Calculations on Be4Si3S10 (C222) with r2SCAN+rVV10 yield a theoretical density of 2.46 g/cm3, an energy relative to competing phases of 37 meV atom⁻¹ and a cohesive energy of 4.52 eV/atom.